At the r2SCAN+rVV10 level, a shorted MIM capacitor with a wurtzite Al0.67Sc0.33N(0001) dielectric and Pt(111) electrodes (8 cation planes thick, ordered alloy with zigzag chains of the rarer cation, fcc Pt strained to fit the film, abrupt single-domain model, with W in place of the metal of the electrode's first plane at its top interface) (remark: not checked against measurements; an electrode reconstructed; such voltages were far off in lab checks, mostly with the wrong sign) shows a built-in bias Vbi (TE minus BE electron barrier, D = 0) of -0.89 V. According to r2SCAN+rVV10, a ferroelectric o-phase (Pca21) HfO2 (001) layer between two grounded Ti-terminated TiN (111) contacts (8 cation planes thick, rock-salt TiN strained to fit the film, abrupt single-domain model, polarization counted from cubic fluorite, with 1/2 O removed and 1/2 F added for each outermost cation at its top interface) (remark: not checked against measurements; such voltages were far off in lab checks, mostly with the wrong sign) has a built-in bias Vbi (TE minus BE electron barrier, D = 0) of -0.04 V. According to PBEsol on r2SCAN+rVV10 geometries, an orthorhombic (Pca2_1) Hf0.5Zr0.5O2(001) ferroelectric capacitor with Mo(110) electrodes at zero bias (8 cation planes thick, ordered alloy, bcc Mo strained to fit the film, single domain, polarization counted from cubic fluorite, with Sn in place of all the outermost cations at its top interface) (remark: not checked against measurements; an interface reacted; such voltages were far off in lab checks, mostly with the wrong sign) has a built-in bias Vbi (TE minus BE electron barrier, D = 0) of 0.56 V. According to TASK on r2SCAN+rVV10 geometries, an orthorhombic (Pca2_1) ZrO2(001) ferroelectric capacitor with W(110) electrodes at zero bias (8 cation planes thick, bcc W strained to fit the film, abrupt single-domain model, polarization counted from cubic fluorite, with 1/2 F added for each outermost cation at its top interface) (remark: not checked against measurements; such voltages were far off in lab checks, mostly with the wrong sign) has a built-in bias Vbi (TE minus BE electron barrier, D = 0) of -0.22 V.